With r²SCAN, we obtain for an In atom (with a share of the trapped electrons; neighbours O at 2.10, 2.19 and 2.23 Å; nearest metal Zn at 2.65 Å; 2.6 Å from the defect) at interstitial H (charge -1; as a hydroxyl; nearest metals Ga at 2.4 Å, In at 2.6 Å, In at 2.6 Å, Zn at 3.0 Å and Ga at 3.2 Å) in amorphous InGaZnO4 quenched at 270 K/ps (remark: such values missed their lab check, which had only other elements; a learned potential made the glass; it may ionize in a larger cell; metals trap two of the electrons, and in HSE06 such forms are almost never as stable as charge +1; includes a lasting rearrangement of the glass) a ¹¹⁵In C_Q of 292 MHz and an EFG tensor asymmetry of 0.68.